DFT results

Within MACE-MPA-0 (machine-learned potential), Co4Ru2NiPdCu6 (#38) is found to have a transverse speed of sound in a polycrystal of 2.776 km/s and an elastic Debye temperature of 400.7 K.

Within PBEsol, Ba2Cu2SO3 (#69) is found to have a transverse speed of sound in a polycrystal of 2.584 km/s and an elastic Debye temperature of 334.0 K.